Compound	Space group	System	Method	Remark	Result
Y<sub>2</sub>Pd<sub>4</sub>ZnSi<sub>3</sub>	#115	neutral Y self-interstitial (Y<sub>i</sub>), 30-atom cell	DFT-PBEsol	-	density of states within about 0.4 eV of the Fermi level 0.452 states/eV per atom
MgCd2Zn5O8	Pm	neutral Zn vacancy (site 2 of 5), 32-atom cell	PBE0	-	calculated widest gap near the Fermi level 1.361 eV; calculated gap between filled and empty levels 0.780 eV; net spin moment of the cell 2 μB; largest spin moment on one atom 0.469 μB
PaO<sub>2</sub>	#225	-	DFT-PBEsol	-	density of states within about 0.2 eV of the Fermi level 0.925 states/eV per atom; mean Fermi velocity 1.960 10⁵ m/s
Hg<sub>4</sub>SeS<sub>3</sub>	#6	-	HSE06+D3(BJ)	doubtful: it includes the strain energy of another functional's geometry	energy of formation -0.25 eV per atom
BaIrP	Cmce	(001) surface, 3.8 Å film	r2SCAN+SOC	-	electron affinity 3.80 eV
Ba<sub>2</sub>Cu<sub>3</sub>O<sub>4</sub>Br<sub>2</sub>	#69	Ga on the Cu site (Ga<sub>Cu</sub>) (site 1 of 2), 1 in 9	vdW-DF-C09	-	density of states within about 0.4 eV of the Fermi level 0.246 states/eV per atom; net spin moment of the cell 0.000 μB; largest spin moment on one atom 0.001 μB
Ir2Co4Pt	C2	-	DFT-PBEsol	doubtful: it relaxed to a cell whose proportions differ from the given one's by over 8%	net moment 0.71 μB per atom
Pt<sub>5</sub>Ag	#123	(110) facet, 3.9 Å film	MS-PBEl	-	work function 5.49 eV